DFT results

Crystal & Space group & Case & Functional & Result & experimental value \\
\hline
Ba$_3$Ti$_2$NbO$_9$ & P$\bar{3}$m1 & - & r²SCAN & DOS near E$_F$ (about ±0.4 eV) 0.200 states/eV per atom & - \\
Ba$_3$ZrTi$_2$O$_9$ & Amm2 & - & r2SCAN+rVV10 & theoretical widest DOS gap near the Fermi level E$_F$ 3.066 eV; theoretical ε(lowest unoccupied) − ε(highest occupied) 3.066 eV & - \\
willemite-II silicon nitride & I$\bar{4}$3d & C$_{N}$ defect, 12.5% C & PBE0 & theoretical widest DOS gap near the Fermi level E$_F$ 2.731 eV; theoretical ε(lowest unoccupied) − ε(highest occupied) 0.000 eV & undoped Si3N4 (amorphous): band gap = 5.0 eV (approximate value) \\
NbWSi$_4$ & Cmmm & neutral Nb$_{W}$ defect, 36-atom cell & r²SCAN & avg. 1NN radial relaxation around the defect (+ outward, − inward) 0.020 angstrom; displacement d$_{max}$ of the most displaced host atom 0.023 angstrom & - \\